DFT results

optB88-vdW on rev-vdW-DF2 geometries predicts that an ordered monolayer of the amine C18H39N (R-NH2 → RNH2*, R = octadecyl) on clean Cu(100) (3.94 × 10¹⁴ molecules/cm², 1 per cell) (remark: not checked against measurements; noisy by about 0.05 eV) has a Φ_bare of 4.82 eV.